Simulation summary

TaN(001)/amorphous HfO<sub>2</sub>/TaN(001) structure with its oxygen content raised by 4.8 atoms per nm², interface 1 | LAK (remark: one small model of the interface; the same calculation in HSE06 failed its lab check) | electron Schottky barrier height at the metal/oxide interface: 1.32 eV